## conversion of adsorbed MoO(NH)Cl4 to adsorbed MoO(HCl)NCl3 on Mo/N-terminated β-Mo2N(001)
rev-vdW-DF2 results
remark: this method puts whole depositions too far uphill
ΔE_rxn (species adsorbed separately): 0.20 eV

## amorphous LaAlO3, reaction La-O + HF → La-F + H-O of one molecule with one La-O bond, at one 2.79 Å bond picked for a low transition state, with the attacked La bonded to 6 O, and the leaving O to 4 La at angles of 87°, 127° and 130° to the bond
r2SCAN on r2SCAN+rVV10 geometries results
remark: the same calculation in r2SCAN+rVV10 missed its lab check on reaction energies; a learned potential made the glass; other bonds change too; the search is unsure in glasses with a metal; the molecule falls apart with no barrier; the attacked bond doesn't fully break
ΔE_rxn (vs. free molecule + empty glass, negative = favourable): -1.93 eV

## reaction AlH2(dmap)* → AlH(dmap)* + H* on Al-terminated θ-CuAl2(001), dmap: 1-dimethylamino-2-propoxide
optB88-vdW//rev-vdW-DF2 results
remark: this method puts whole depositions too far uphill
ΔE_rxn (species adsorbed separately): 0.32 eV

## amorphous MoO3 with 4.1 OH per nm² (a model of molybdenum's native oxide), reaction O-[C6H11]* + MoO2Cl2 → O-MoO2Cl* + [C6H11]Cl at a full inhibitor layer of 3-hexyne (bound by hexyne + H* → C6H11*; 2.7 per nm²), less one molecule per cell,, 1.46 nm² cell
rev-vdW-DF2//r2SCAN+rVV10 results
remark: not checked against measurements; one patch of a glass that a learned potential made
reaction energy with the products still adsorbed, referenced to the separated reactants: -0.16 eV
ΔEr for non-interacting reactants going to non-interacting products: 0.26 eV

## amorphous SiO2 with 4.1 OH per nm², reaction O-[C6H15Si]* + Ru(EtCp)2 → O-Ru(EtCp)* + [C6H15Si]EtCp (Ru(EtCp)2 = bis(ethylcyclopentadienyl)ruthenium) at a full inhibitor layer of butyl(dimethylamino)dimethylsilane (bound by SiMe2(nBu)(NMe2) + H* → SiC6H15* + C2H7N; 2.1 per nm²), less one molecule per cell,, 1.45 nm² cell
HSE06-D3(BJ)//r2SCAN+rVV10 results
remark: not checked against measurements; one patch of a glass that a learned potential made; the slab has a lower form
reaction energy with the products still adsorbed, referenced to the separated reactants: 2.57 eV
ΔEr for non-interacting reactants going to non-interacting products: 3.57 eV

## the reaction AlH(N(CH3)3)* → Al(N(CH3)3)* + H* on Cu(111)
RPBE//rev-vdW-DF2 results
remark: this method puts whole depositions too far uphill
ΔE_rxn (species adsorbed separately): 0.14 eV

## reaction HI* + F* → HF* + I* on Ru(0001) precovered with 11.8 O per nm², surface cell area 1.02 nm²
optB88-vdW//rev-vdW-DF2 results
remark: not checked against measurements
ΔE_rxn (species adsorbed separately): -1.15 eV

## organosilicate glass (SiCOH) in porous form (methyl:Si = 2:3, cell formula Si27C18O45H54), reaction Si-CH3 + H2O → Si-OH + CH4 of one molecule with one Si-CH3 bond, one site picked for a low-lying TS, d(Si–C) = 1.84 Å, attacked Si bound to 3 O + 1 C, leaving C to 3 H + 1 Si, ∠Si–C–X = 110°, 111°, 111°
r2SCAN+rVV10 results
remark: this method missed its lab check on reaction energies; the glass is a bond-switching model; includes a lasting rearrangement of the glass
reaction energy ΔE (from the isolated molecule and bare glass, byproduct released as gas, negative if favorable): -1.18 eV

## bixbyite Y2O3(111) ALD starting surface with 3.1 bridging hydroxyls (OH) per nm², reaction OH* + EtSH → SEt* + H2O (surface group's replacement), 1.94 nm² surface cell
rev-vdW-DF2//r2SCAN+rVV10 results
remark: not checked against measurements; the product isn't quite the equation's
energy change on going from the separated reactants to the separated products: -0.18 eV
pre-desorption reaction energy, from separated reactants to adsorbed products: -0.71 eV
energy of desorption of the gaseous product: 0.53 eV

## CH3CH2CH2C(a) → CH2CH2CH2C(a) + H(a) on the Ir(211) facet
optB88-vdW//rev-vdW-DF2 results
remark: not checked against measurements
ΔE_rxn (species adsorbed separately): -0.53 eV

## clean (100)-oriented TiN surface, reaction SiPh(OMe)3 → C9H13O3Si* + H* (by C-H scission, with the H going to the surface's N; SiPh(OMe)3 = trimethoxy(phenyl)silane), 1.16 nm² supercell
RPBE//r2SCAN+rVV10 results
remark: not checked against measurements
reaction energy with the products still adsorbed, referenced to the separated reactants: 1.72 eV

## glassy phosphosilicate network of composition Si32P4O74 with 0.125 P atoms per Si, reaction P=O + H2O → P(OH)-OH of one molecule with one P=O bond, minimum encountered when sampling such bonds
rev-vdW-DF2 on r2SCAN+rVV10 geometries results
remark: the same calculation in r2SCAN+rVV10 missed its lab check on reaction energies; the glass is a bond-switching model
ΔE_rxn (vs. free molecule + empty glass, negative = favourable): -0.05 eV

## the reaction Al(Me-amd)(C2H5)2* → Al(C2H5)2* + Me-amd* on Al/Co-terminated CoAl(110), Me-amd: N,N'-dimethylacetamidinate
r2SCAN+rVV10//rev-vdW-DF2 results
remark: this method puts whole depositions too far uphill; the slab's lower magnetic state isn't used
ΔE_rxn (species adsorbed separately): -0.37 eV

## loss of one H atom from adsorbed CH2NH to the surface, forming CH2N* and H*, on Si-terminated TaSi2(10-12)
RPBE//rev-vdW-DF2 results
remark: not checked against measurements; the surface itself rearranges
ΔE_rxn (species adsorbed separately): -0.07 eV

## OH-terminated a-WO3 (4.1 OH/nm²) as a model for tungsten native oxide, reaction O-H* + HfCp2Cl2 → O-Hf(C5H5)2Cl* + HCl (HfCp2Cl2 = dichlorobis(cyclopentadienyl)hafnium), 1.46 nm² supercell
rev-vdW-DF2//r2SCAN+rVV10 results
remark: not checked against measurements; a structure isn't fully relaxed; one patch of a glass that a learned potential made
reaction energy with the products still adsorbed, referenced to the separated reactants: -0.72 eV
ΔEr for non-interacting reactants going to non-interacting products: -0.21 eV
energy required to desorb the gaseous product: 0.51 eV

## surface reaction SiN(CH3)2* + H* → HN(CH3)2* + Si* on the Si-terminated NiSi2(111) surface
RPBE//rev-vdW-DF2 results
remark: not checked against measurements
ΔE_rxn (species adsorbed separately): -0.16 eV

## the reaction H2* → 2 H* on Mo(321)
rev-vdW-DF2 results
remark: not checked against measurements
ΔE_rxn (species adsorbed separately): -1.09 eV

## amorphous silicon oxycarbide with 9% C and no H (modelled as Si42C10O64), reaction Si-C + NH3 → Si-NH2 + H-C of one molecule with one Si-C bond, lowest found in a search over such bonds
r2SCAN+rVV10 results
remark: this method missed its lab check on reaction energies; the glass is a bond-switching model
ΔE_rxn (vs. free molecule + empty glass, negative = favourable): -2.02 eV

## W (110), bare, reaction SiH2I2 → SiH2I* + I* at a full inhibitor layer of butanethiol (bound by BuSH → C4H9* + S* + ½ H2; 2.7 per nm²), 1.48 nm² supercell
r2SCAN+rVV10 results
remark: not checked against measurements; other bonds change too; the inhibitors move aside, over an unknown barrier
reaction energy with the products still adsorbed, referenced to the separated reactants: -3.26 eV

## (0001) face of beta-Si3N4 carrying 6.0 NH2 and 6.0 NH groups per square nanometer, etch step (*N)2(*NH)SiBr + HF(g) + H2O(g) → (*N)2SiBrF···*NH2 + H2O(g) (HF adding across the Si-N back bond (to *NH), with H2O as the proton's relay), 1.50 nm² surface cell
RPBE//r2SCAN+rVV10 results
remark: not checked against measurements; other bonds change too; the product isn't quite the equation's
ΣE(isolated products) − ΣE(isolated reactants): -0.81 eV
energy change on forming the adsorbed products from the separated reactants: -1.11 eV
desorption energy E_des of the volatile product: 0.30 eV

## Al–acac cleavage in Al(N(CH3)2)(acac)* forming Al(N(CH3)2)* and acac* on the Al/Ir-terminated (110) surface of IrAl, acac: acetylacetonate
rev-vdW-DF2 results
remark: this method puts whole depositions too far uphill
ΔE_rxn (species adsorbed separately): 1.07 eV

## Cu2O(100) with 5.6 bridging OH per nm² (a model of copper's native oxide), reaction C6H11O* + H2 → C6H12O + H* at a full inhibitor layer of 3-hexyne (bound by hexyne + H* → C6H11*; 2.8 per nm²), 1.43 nm² cell
rev-vdW-DF2//r2SCAN+rVV10 results
remark: r2SCAN+rVV10 missed its lab check on layers' densities and losses; the gaseous product is hardly bound there
reaction energy with the products still adsorbed, referenced to the separated reactants: 0.75 eV

## RuH* + H* → Ru* + H2* on the aluminum-terminated (100) surface of RuAl
RPBE//rev-vdW-DF2 results
remark: this method puts whole depositions too far uphill
ΔE_rxn (species adsorbed separately): 0.49 eV

## *CH2CCHCH + *O → *CH2CCHC + *OH on Rh(111)
RPBE//rev-vdW-DF2 results
remark: not checked against measurements
ΔE_rxn (species adsorbed separately): 0.31 eV

## the reaction Mo(CO)5* → Mo(CO)4* + CO* on Si-terminated hexagonal MoSi2(10-11)
r2SCAN+rVV10//rev-vdW-DF2 results
remark: this method puts whole depositions too far uphill; the surface itself rearranges
ΔE_rxn (species adsorbed separately): -0.55 eV

## the reaction Rh(CH3C(CH2)CH3)F5* → RhF5* + CH3C(CH2)CH3* on Al/Rh-terminated RhAl(110)
rev-vdW-DF2 results
remark: this method puts whole depositions too far uphill
ΔE_rxn (species adsorbed separately): -0.90 eV

## amorphous HfO2 with 6.7 OH per nm², reaction O-H* + GaMe3 → O-GaMe2* + CH4 (GaMe3 = trimethylgallium), 1.19 nm² cell
r2SCAN+rVV10 results
remark: not checked against measurements; one patch of a glass that a learned potential made
reaction energy with the products still adsorbed, referenced to the separated reactants: -2.41 eV
ΔEr for non-interacting reactants going to non-interacting products: -2.20 eV
energy required to desorb the gaseous product: 0.21 eV

## H-covered AlN(0001)-2×2 with N adatoms, reaction NH2(g) + H* → NH3(g) (abstraction by a radical) at a surface N adatom, 1.00 nm² cell
r2SCAN+rVV10 results
remark: not checked against measurements
energy change on going from the separated reactants to the separated products: 0.28 eV

## hydrogenated amorphous silicon carbide (SiC:H) with 42% H (modelled as Si40C44H60), reaction Si-C + NH3 → Si-NH2 + H-C of one molecule with one Si-C bond, at one 1.9 Å bond picked as typical, with the attacked Si bonded to 4 C, and the leaving C to 2 H and 2 Si at angles of 106°, 108° and 109° to the bond
PBE0-D3(BJ) on r2SCAN+rVV10 geometries results
remark: the same calculation in r2SCAN+rVV10 missed its lab check on reaction energies; the glass is a bond-switching model
ΔE_rxn (vs. free molecule + empty glass, negative = favourable): 1.73 eV

## reaction Ti(N(CH3)2)Cl2* → Ti(N(CH3)2)Cl* + Cl* on Al-terminated Al3Ti(110)
RPBE//rev-vdW-DF2 results
remark: this method puts whole depositions too far uphill; the program warned about an electronic state
ΔE_rxn (species adsorbed separately): 0.24 eV

## beta-ZrF4 (-111), ligand transfer F* + Sn(acac)2 → acac* + SnF(acac), which hands acac to a top Zr atom (originally bonded to 6 F), 1.80 nm² surface cell
RPBE//r2SCAN+rVV10 results
remark: not checked against measurements
energy change of reaction, separated reactants to products after desorption: -0.30 eV
energy of the adsorbed product state with respect to the separated reactants: -0.04 eV
ΔE_des of the gaseous product: -0.26 eV

## the reaction cyclo[C(CCH2)CHCHCHCH]* → cyclo[C(C)CHCHCHCH]* + CH2* on Ni-terminated δ-Ni2Si(100) (axes b < a < c)
r2SCAN+rVV10//rev-vdW-DF2 results
remark: not checked against measurements
ΔE_rxn (species adsorbed separately): 0.70 eV